Relaxed structures from a DFT study of cleavage through a sheet of Y on Ir sites in the (111) plane of Ir (Fm-3m); 3.91 Y per nm² or 1 per 4 primitive cells of the plane, neutral cell, cut between atomic planes 2.22 Å apart

They can include metastable forms, forms that only their symmetry keeps from distorting, and reference structures, such as a clean host or a free molecule. Many lattices were held, and may come from another functional. Learned potentials proposed many of the starting structures, and made any amorphous part.

A slab (27 Ir and 1 Y atoms), relaxed in r2SCAN with the first 4 atoms held:
28
Lattice="5.4355 0 0 2.7177 4.7073 0 0 0 25.8" pbc="T T F"
Ir 1.36 0.784 12.907
Ir 4.077 0.784 12.907
Ir 2.719 3.137 12.907
Ir 5.436 3.137 12.907
Ir 1.36 0.784 6.3
Ir 4.077 0.786 6.301
Ir 2.72 3.136 6.301
Ir 5.434 3.136 6.301
Ir 2.719 1.568 8.46
Ir 5.436 1.568 8.46
Ir 4.077 3.922 8.46
Ir 6.795 3.922 8.467
Ir 0.002 0 10.675
Ir 2.717 0 10.675
Ir 1.36 2.351 10.675
Ir 4.077 2.353 10.676
Ir 2.718 1.568 15.13
Ir 5.437 1.568 15.13
Ir 4.077 3.923 15.13
Ir 6.795 3.922 15.107
Ir 0.003 0 17.338
Ir 2.716 0 17.338
Ir 1.36 2.35 17.338
Ir 4.077 2.353 17.386
Ir 4.077 0.808 19.501
Ir 2.739 3.125 19.501
Ir 5.415 3.125 19.501
Y 1.36 0.784 20.371

A periodic cell of the crystal with a sheet of the guest (Ir27Y), relaxed in r2SCAN:
{"group": "R-3m", "cell": {"a": 5.435, "c": 47.194}, "sites": [["Ir", "6c", 0, 0, 0.1429], ["Ir", "6c", 0, 0, 0.2864], ["Ir", "6c", 0, 0, 0.4307], ["Ir", "9e", 0, 0.5, 0], ["Ir", "18h", 0.0006, 0.5003, 0.4289], ["Ir", "18h", 0.0011, 0.5005, 0.8569], ["Ir", "18h", 0.0064, 0.5032, 0.2839], ["Y", "3a", 0, 0, 0]]}
